Calculations on the gas-phase dissociation NiCl2(py) → NiCl2 + pyridine (py: pyridine) with ωB97M-V//ωB97X-D3(BJ) (remark: not checked against measurements) yield a bond dissociation energy at 0 K of 1.38 eV. Calculations on the etch step (*O)3SiCl + H2O(g) → (*O)3Si(OH) + HCl(g) (H2O replacing Cl) on α-cristobalite SiO₂(101) at a surface chlorine density of 4.9 nm⁻² (surface area of 1.63 nm² per cell) with RPBE//r2SCAN+rVV10 (remark: not checked against measurements) yield an adsorption energy before reaction (negative if bound) of 0.21 eV, a reaction energy (from the separated reactants to the separated products) of -0.16 eV, a reaction energy (from the separated reactants to the adsorbed products, before desorption) of -0.09 eV and a desorption energy of the gaseous product of -0.07 eV. With RPBE ΔSCF on r2SCAN+rVV10 geometries, we obtain for a C atom (bonded to O and 3 C; one of 3 alike) of gaseous tris(tert-butoxo)bismuth (Bi(OtBu)3) (one molecule in free space) (remark: its lab check passed, but lacked some of these elements) a core-level C 1s binding energy (from the vacuum level, calibrated to one measured line) of 291.53 eV and a core-level C 1s binding-energy shift (relative to C bonded to 4 H in gaseous CH4) of 0.69 eV. Calculations on a surface Si atom (bonded to H and 2 Si, and to C of the adsorbate; 1.4 Å below the adsorbate-free surface's top heavy atom) beside reacted CO2 (inserted into a surface Si-Si bond) on Si(100)(2×1) with 0.5 ML OH and 0.5 ML H paired on each dimer, with OH confined to one side of the row (θ = 0.85 nm⁻²) with PBEsol ΔSCF on r2SCAN+rVV10 geometries (remark: other products may be lower) yield a core-level Si 2p3/2 binding energy (from the vacuum level of the adsorbate-free surface, calibrated to one measured line) of 104.24 eV and a core-level Si 2p3/2 binding-energy shift (relative to the substrate's own line) of 0.53 eV. With ωB97M-V without VV10//ωB97X-D3(BJ), we obtain for gaseous TeO2 (name: tellurium dioxide) a dipole moment of 4.24 D. With harmonic transition-state theory on RPBE//rev-vdW-DF2, we obtain for the reaction Ru(EtCp)(dmpd)* → Ru(EtCp)* + dmpd* on Ru(0001) precovered with 0.6 dmpd per nm² (1.59 nm² cell, dmpd: 2,4-dimethylpentadienyl) (remark: the path may rise further; any barrier to entering the layer is left out; only an estimate, as no saddle converged; may be too fast, as any rise to the separated fragments isn't counted; further bonds break past the saddle) a log10 of the reaction probability per collision from the gas (300 °C, if the layer doesn't block it) of -24.6. Calculations on Be_{Al} in α-aluminum oxide (off-site Be, q = -1, direction-averaged, carrier scattering not included) with PBEsol (partly with r2SCAN force constants) + T-matrix and Boltzmann transport (remark: the same calculation in r2SCAN missed its lab check on dopants that give free carriers; the defect's scattering is probably a little low) yield a lattice thermal conductivity at 300 K (1e17 defects/cm³) of 36.5 W/(m K), a lattice thermal conductivity at 300 K (1e18 defects/cm³) of 36.4 W/(m K), a lattice thermal conductivity at 300 K (1e19 defects/cm³) of 35.8 W/(m K), a lattice thermal conductivity at 300 K (1e20 defects/cm³) of 31.6 W/(m K) and a lattice thermal conductivity at 300 K (1e21 defects/cm³) of 20.5 W/(m K). With DD-PBE0 on r2SCAN geometries, we obtain for an extra Sc atom in amorphous Si3N4 (charge +3, Fermi level at mid-gap, mean over cells' lowest sites) (remark: not checked against measurements; a learned potential made the glass; the guest binds to a flaw of the glass in some cells; the glass settled further in some cells) a solution energy (against a free Sc atom) of -4.52 eV. Calculations on an inhibitor layer of 3-hexyne (bound by hexyne → C6H9* + ½ H2) on bare W(110) (1.48 nm² cell) with optB88-vdW//r2SCAN+rVV10 (remark: r2SCAN+rVV10 missed its lab check on layers' densities and losses) yield a saturation coverage (until sites run out or further molecules gain over 2.0 eV less than the first) of 3.4 molecules per nm². With LAK, we obtain for Sc₂BC₂ [I4/mmm] (relaxed using the r2SCAN functional) a product ρλ of resistivity and mean free path (constant mean free path, along a) of 20.9 ×10⁻¹⁶ Ω m², a product ρλ of resistivity and mean free path (constant mean free path, along c) of 10.7 ×10⁻¹⁶ Ω m² and a product ρλ of resistivity and mean free path (constant mean free path, from the conductivity's mean over directions) of 15.8 ×10⁻¹⁶ Ω m². Calculations on a 6-atom W cluster on Pt(111) (unreacted with the surface) with PBEsol (remark: the same calculation in r2SCAN+rVV10 missed its lab check; rests on an intact structure that is metastable against reacting with the surface) yield an energy of the heaped or upright form less the flat-lying form of 0.21 eV. Calculations on SiGe (F-43m) with P on 3.12% of the Ge sites (7.3×10²⁰ cm⁻³) (ordered alloy, periodic array of neutral dopants, at the undoped r2SCAN lattice, no spin-orbit coupling) with TASK on r2SCAN geometries (remark: the same calculation in HSE06 missed its lab check) yield a Fermi level above the valence band edge of 1.300 eV, an optical effective mass of the electrons of 0.371 m_e and a unscreened plasma energy of 1.65 eV.